Computed values

## orthorhombic LaNaO₇P₂ in Pnma, #62
r2SCAN meta-GGA results
electron mass (along a): 11 m_e

## Rb3Co2F9 in C2
r2SCAN+U results
electron mass (along a): 39 m_e
electron mass (along b): 41 m_e

## monoclinic IrSSi in P2₁/c, #14
r2SCAN meta-GGA results
electron mass (at 2° from the normal to the bc plane): 0.56 m_e
electron mass (along b): 1.4 m_e
electron mass (at 2° from c): 1.8 m_e

## monoclinic Br₈KNpPb₂ in P2/m, #10
r2SCAN+rVV10 results
electron mass (along b): 26 m_e
electron mass (at 10° from [101]): 41 m_e

## orthorhombic CuS₃V in Pnma, #62
r2SCAN meta-GGA results
electron mass (along b): 0.73 m_e
electron mass (along c): 7.2 m_e
electron mass (along a): 8.9 m_e

## orthorhombic Cd₂KSb₃Sr₂ in Pnma, #62
r2SCAN+rVV10 results
electron mass (along b): 0.12 m_e
electron mass (along c): 0.49 m_e
electron mass (along a): 0.79 m_e

## monoclinic BiCl₆Sc in C2, #5
r2SCAN+rVV10 results
electron mass (at 2° from c): 12 m_e
electron mass (at 2° from the normal to the bc plane): 16 m_e
electron mass (along b): 36 m_e

## monoclinic potassium hexachlorotantalate(V) in C2/c, #15
r2SCAN+rVV10 results
electron mass (along b): 2.3 m_e
electron mass (at 4° from c): 2.5 m_e
electron mass (at 4° from the normal to the bc plane): 3.2 m_e

## triclinic C₁₃H₁₂O₂ in P1̄, #2
r2SCAN+rVV10 results
electron mass (at 11° from a): 1.1 m_e
electron mass (at 13° from b): 3.3 m_e
electron mass (at 11° from the normal to the ab plane): 7.3 m_e

## orthorhombic Ni₂PtRb₂S₄ in Fmmm, #69
r2SCAN meta-GGA results
electron mass (along a): 1.4 m_e
electron mass (along c): 1.9 m_e
electron mass (along b): 2.0 m_e

## NdHoCl3 in C2/m
r2SCAN+rVV10 results
electron mass (along b): 0.98 m_e
electron mass (at 4° from c): 1.6 m_e
electron mass (at 4° from the normal to the bc plane): 13 m_e

## rhombohedral Ba₃In₄O₉ in R32, #155
r2SCAN meta-GGA results
electron mass (in the ab plane): 0.30 m_e
electron mass (along c): 0.26 m_e

## orthorhombic KNaSe₃ in Cmc2₁, #36
r2SCAN+rVV10 results
electron mass (along a): 0.26 m_e
electron mass (along c): 0.74 m_e

## hexagonal AlCoNd₃S₇ in P6₃, #173
r2SCAN meta-GGA results
electron mass (along c): 3.6 m_e

## monoclinic CdPuRb₂S₄ in P2/m, #10
r2SCAN+rVV10 results
electron mass (along b): 3.0 m_e
electron mass (at 11° from a): 3.7 m_e
electron mass (at 11° from the normal to the ab plane): 16 m_e

## InSiP3 in Pnma
r2SCAN meta-GGA results
electron mass (along a): 0.25 m_e
electron mass (along b): 0.55 m_e
electron mass (along c): 0.80 m_e